When YSc2N3 (P-3m1) is calculated with r2SCAN+rVV10, the mass density is 4.94 g/cm³, the E_hull (compound itself excluded from the hull) is 54 meV/atom and the E_coh is 6.66 eV/atom.
When ordered CuGa0.5Al0.5Se2 (I-4) is calculated with r2SCAN, the mass density is 5.16 g/cm³, the E_hull (compound itself excluded from the hull) is 1 meV/atom and the E_coh is 3.70 eV/atom.
We ran r2SCAN+U on K2Cu9CdV6O26 (Pm) and found that its mass density is 4.57 g/cm³ and its E_hull (compound itself excluded from the hull) is 6 meV/atom.
When Eu3Ir4Ge4 (I-43m) is calculated with r2SCAN, the mass density is 11.25 g/cm³, the E_hull (compound itself excluded from the hull) is 9 meV/atom, the E_coh is 5.37 eV/atom and the total density of states (TDOS) at E_F is 0.81 per eV per atom.
When Sc3Tl4 (R-3) is calculated with r2SCAN, the mass density is 9.59 g/cm³, the E_hull (compound itself excluded from the hull) is 48 meV/atom, the E_coh is 3.17 eV/atom and the total density of states (TDOS) at E_F is 0.70 per eV per atom.
We ran r2SCAN+rVV10 on CsCu2I3 (Cmcm) and found that its mass density is 5.23 g/cm³, its E_hull (compound itself excluded from the hull) is 6 meV/atom and its E_coh is 2.96 eV/atom. In experiments on CsCu2I3 (Cmcm), the density is 5.01 g/cm³ (single crystal).
We ran r2SCAN+rVV10 on orthorhombic MgSiN2 and found that its mass density is 3.16 g/cm³, its E_hull (compound itself excluded from the hull) is -215 meV/atom and its E_coh is 5.48 eV/atom. In experiments on it, the density is 3140 kg/m³ (ceramic, 300 K).
We ran r2SCAN on chalcopyrite CuInSe2 (I-42d) and found that its mass density is 5.68 g/cm³, its E_hull (compound itself excluded from the hull) is -35 meV/atom, its E_coh is 3.40 eV/atom and its total density of states (TDOS) at E_F is 0.00 per eV per atom. In the lab, it shows a density of 5.75 g/cm³ and a cohesive energy of 3.239 eV per atom (mass spectrometry).
When chalcopyrite CuAlTe2 is calculated with r2SCAN+rVV10, the mass density is 5.31 g/cm³, the E_hull (compound itself excluded from the hull) is -32 meV/atom and the E_coh is 3.62 eV/atom. As measured, it has a density of 5.5 g/cm³ (chalcopyrite).
We ran r2SCAN on Co2Si3 (Pcca) and found that its mass density is 5.73 g/cm³, its E_hull (compound itself excluded from the hull) is 243 meV/atom, its E_coh is 4.88 eV/atom and its total density of states (TDOS) at E_F is 0.44 per eV per atom.
When ZrRhSn (P-62c) is calculated with r2SCAN, the mass density is 9.12 g/cm³, the E_hull (compound itself excluded from the hull) is -32 meV/atom, the E_coh is 5.64 eV/atom and the total density of states (TDOS) at E_F is 0.40 per eV per atom.
We ran r2SCAN on Dy3CrS6 (Pnnm) and found that its mass density is 6.10 g/cm³ and its E_hull (compound itself excluded from the hull) is -4 meV/atom.